When Ti8CrGa2 (Immm) is calculated with r²SCAN, the absolute value of the nuclear quadrupole coupling constant of gallium is 9.76 MHz and the highest NQR transition frequency for Ga is 5.25 MHz. We ran r²SCAN+U+rVV10 on NaTiBr4 (P2/m) and found that its absolute value of the nuclear quadrupole coupling constant of titanium is 29.9 MHz and its highest NQR transition frequency for Ti is 6.40 MHz. When LaThNi2 (P2_1/m) is calculated with r²SCAN, the absolute value of the nuclear quadrupole coupling constant of thorium is 1225 MHz and the highest NQR transition frequency for Th is 366 MHz. We ran r²SCAN+rVV10 on NaSc3Cl8 (R-3m) and found that its absolute value of the nuclear quadrupole coupling constant of scandium is 2.00 MHz and its highest NQR transition frequency for Sc is 0.423 MHz. We ran r²SCAN on NdNi2B2C (I4/mmm) and found that its absolute value of the nuclear quadrupole coupling constant of boron is 1.18 MHz, its highest NQR transition frequency for B is 0.588 MHz, its carbon electric field gradient (V_zz) is -2.00 ×10²¹ V/m² and its C quadrupolar asymmetry parameter η_Q is 0.00. We ran r²SCAN+rVV10 on AuBiSb2 (C2/m) and found that its absolute value of the nuclear quadrupole coupling constant of antimony is 90.4 MHz and its highest NQR transition frequency for Sb is 27.0 MHz. We ran r²SCAN+rVV10 on C8H10N4NiO6S2 (P-1) and found that its absolute value of the nuclear quadrupole coupling constant of sulfur is 34.6 MHz and its highest NQR transition frequency for S is 17.7 MHz. We ran r²SCAN+U on NaTl3Cu4Te2O12 (C2/m) and found that its absolute value of the nuclear quadrupole coupling constant of copper is 76.9 MHz, its highest NQR transition frequency for Cu is 38.7 MHz, its tellurium electric field gradient (V_zz) is -4.44 ×10²¹ V/m² and its Te quadrupolar asymmetry parameter η_Q is 0.58. When LiMgBrCl2 (P21/m) is calculated with r²SCAN+rVV10, the absolute value of the nuclear quadrupole coupling constant of magnesium is 2.30 MHz, the highest NQR transition frequency for Mg is 0.643 MHz, the bromine electric field gradient (V_zz) is -10.2 ×10²¹ V/m², the Br quadrupolar asymmetry parameter η_Q is 0.07, the absolute value of the nuclear quadrupole coupling constant of bromine is 75.8 MHz and the highest NQR transition frequency for Br is 37.9 MHz. We ran r²SCAN on BaSrAu2P2 (P-3m1) and found that its absolute value of the nuclear quadrupole coupling constant of strontium is 7.92 MHz, its highest NQR transition frequency for Sr is 1.32 MHz, its phosphorus electric field gradient (V_zz) is -6.92 ×10²¹ V/m² and its P quadrupolar asymmetry parameter η_Q is 0.00. We ran r²SCAN on MgZrSn (P4/nmm) and found that its absolute value of the nuclear quadrupole coupling constant of zirconium is 4.28 MHz, its highest NQR transition frequency for Zr is 1.28 MHz, its tin electric field gradient (V_zz) is 8.95 ×10²¹ V/m² and its Sn quadrupolar asymmetry parameter η_Q is 0.00. We ran r²SCAN on Ca2LaCo4Ga2 (C2/m) and found that its absolute value of the nuclear quadrupole coupling constant of lanthanum is 77.5 MHz, its highest NQR transition frequency for La is 16.6 MHz, its gallium electric field gradient (V_zz) is 9.09 ×10²¹ V/m², its Ga quadrupolar asymmetry parameter η_Q is 0.49, its absolute value of the nuclear quadrupole coupling constant of gallium is 37.6 MHz and its highest NQR transition frequency for Ga is 19.5 MHz. When Pb3Ga3Ge2SbO14 (P321) is calculated with r²SCAN, the absolute value of the nuclear quadrupole coupling constant of antimony is 49.1 MHz and the highest NQR transition frequency for Sb is 14.7 MHz. We ran r²SCAN+U on ScInCrF6 (C2) and found that its absolute value of the nuclear quadrupole coupling constant of indium is 64.3 MHz, its highest NQR transition frequency for In is 10.7 MHz, its chromium electric field gradient (V_zz) is -4.47 ×10²¹ V/m², its Cr quadrupolar asymmetry parameter η_Q is 0.42, its absolute value of the nuclear quadrupole coupling constant of chromium is 16.2 MHz and its highest NQR transition frequency for Cr is 8.35 MHz. We ran r²SCAN+rVV10 on RuI2Br (Ama2) and found that its absolute value of the nuclear quadrupole coupling constant of bromine is 253 MHz and its highest NQR transition frequency for Br is 127 MHz. When Rb2TcCl2F4 (C2/m) is calculated with r²SCAN, the absolute value of the nuclear quadrupole coupling constant of technetium is 31.0 MHz, the highest NQR transition frequency for Tc is 5.15 MHz, the chlorine electric field gradient (V_zz) is 14.4 ×10²¹ V/m², the Cl quadrupolar asymmetry parameter η_Q is 0.05, the absolute value of the nuclear quadrupole coupling constant of chlorine is 28.5 MHz and the highest NQR transition frequency for Cl is 14.2 MHz. We ran r²SCAN on Hf3NiRhAuAl3 (P-6) and found that its absolute value of the nuclear quadrupole coupling constant of aluminum is 3.04 MHz and its highest NQR transition frequency for Al is 0.872 MHz. When BaCoRhAs2 (I-4m2) is calculated with r²SCAN, the absolute value of the nuclear quadrupole coupling constant of cobalt is 6.83 MHz, the highest NQR transition frequency for Co is 1.46 MHz, the rhodium electric field gradient (V_zz) is 1.33 ×10²¹ V/m², the Rh quadrupolar asymmetry parameter η_Q is 0.02, the arsenic electric field gradient (V_zz) is 0.42 ×10²¹ V/m² and the As quadrupolar asymmetry parameter η_Q is 0.11. When MnPtGa (P-62m) is calculated with r²SCAN, the absolute value of the nuclear quadrupole coupling constant of gallium is 29.2 MHz and the highest NQR transition frequency for Ga is 14.7 MHz. When SrLa2Pd4Ge4 (Immm) is calculated with r²SCAN, the absolute value of the nuclear quadrupole coupling constant of lanthanum is 21.7 MHz and the highest NQR transition frequency for La is 4.40 MHz. When CsMnCl3·2H2O (Pcca) is calculated with r²SCAN+U, the absolute value of the nuclear quadrupole coupling constant of manganese is 13.1 MHz, the highest NQR transition frequency for Mn is 3.88 MHz, the oxygen electric field gradient (V_zz) is -14.0 ×10²¹ V/m², the O quadrupolar asymmetry parameter η_Q is 0.73, the absolute value of the nuclear quadrupole coupling constant of oxygen is 8.69 MHz and the highest NQR transition frequency for O is 2.40 MHz. When Ca2NiRhSb2 (Ibam) is calculated with r²SCAN, the absolute value of the nuclear quadrupole coupling constant of nickel is 13.8 MHz, the highest NQR transition frequency for Ni is 7.28 MHz, the rhodium electric field gradient (V_zz) is -2.62 ×10²¹ V/m², the Rh quadrupolar asymmetry parameter η_Q is 0.37, the antimony electric field gradient (V_zz) is -4.41 ×10²¹ V/m² and the Sb quadrupolar asymmetry parameter η_Q is 0.38. We ran r²SCAN+rVV10 on RbLiBeI4 (P2_1/m) and found that its absolute value of the nuclear quadrupole coupling constant of lithium is 0.082 MHz, its highest NQR transition frequency for Li is 0.042 MHz, its beryllium electric field gradient (V_zz) is 0.142 ×10²¹ V/m², its Be quadrupolar asymmetry parameter η_Q is 0.29, its absolute value of the nuclear quadrupole coupling constant of beryllium is 0.182 MHz and its highest NQR transition frequency for Be is 0.092 MHz. We ran r²SCAN on Sn6TaOF15 (Cc) and found that its absolute value of the nuclear quadrupole coupling constant of oxygen is 1.67 MHz and its highest NQR transition frequency for O is 0.476 MHz. When LaAuGa2 (Cmcm) is calculated with r²SCAN, the absolute value of the nuclear quadrupole coupling constant of gallium is 5.63 MHz and the highest NQR transition frequency for Ga is 2.82 MHz. We ran r²SCAN on U(BH4)3 (Fm-3c) and found that its absolute value of the nuclear quadrupole coupling constant of hydrogen is 0.116 MHz and its highest NQR transition frequency for H is 0.094 MHz. We ran r²SCAN+rVV10 on ThReBr (P-3m1) and found that its absolute value of the nuclear quadrupole coupling constant of bromine is 7.90 MHz and its highest NQR transition frequency for Br is 3.95 MHz. When BaGdAuSe2S (Cmcm) is calculated with r²SCAN+rVV10, the absolute value of the nuclear quadrupole coupling constant of gadolinium is 149 MHz, the highest NQR transition frequency for Gd is 80.9 MHz, the selenium electric field gradient (V_zz) is 18.5 ×10²¹ V/m², the Se quadrupolar asymmetry parameter η_Q is 0.05, the sulfur electric field gradient (V_zz) is -6.62 ×10²¹ V/m² and the S quadrupolar asymmetry parameter η_Q is 0.89. We ran r²SCAN on BaPdCuSn2 (I-4m2) and found that its absolute value of the nuclear quadrupole coupling constant of palladium is 37.3 MHz, its highest NQR transition frequency for Pd is 11.2 MHz, its copper electric field gradient (V_zz) is 0.35 ×10²¹ V/m², its Cu quadrupolar asymmetry parameter η_Q is 0.00, its absolute value of the nuclear quadrupole coupling constant of copper is 1.87 MHz and its highest NQR transition frequency for Cu is 0.933 MHz. When EuNiAl9 (P63/mmc) is calculated with r²SCAN, the absolute value of the nuclear quadrupole coupling constant of nickel is 0.174 MHz and the highest NQR transition frequency for Ni is 0.098 MHz. We ran r²SCAN+rVV10 on Mg2In2Se4S (P-3m1) and found that its absolute value of the nuclear quadrupole coupling constant of indium is 196 MHz, its highest NQR transition frequency for In is 32.6 MHz, its sulfur electric field gradient (V_zz) is -3.75 ×10²¹ V/m², its S quadrupolar asymmetry parameter η_Q is 0.00, its absolute value of the nuclear quadrupole coupling constant of sulfur is 6.29 MHz and its highest NQR transition frequency for S is 3.15 MHz. When Ni2ZnGe (P4/mmm) is calculated with r²SCAN, the absolute value of the nuclear quadrupole coupling constant of zinc is 8.51 MHz, the highest NQR transition frequency for Zn is 2.55 MHz, the germanium electric field gradient (V_zz) is 3.03 ×10²¹ V/m², the Ge quadrupolar asymmetry parameter η_Q is 0.00, the absolute value of the nuclear quadrupole coupling constant of germanium is 14.4 MHz and the highest NQR transition frequency for Ge is 2.39 MHz.